Computed values

At the HSE06 level, HgScAu₂Si₂ [P6̄m2] (remark: without LO-TO splitting) shows a highest phonon wavenumber at q = 0 (without LO–TO splitting) of 327 cm⁻¹.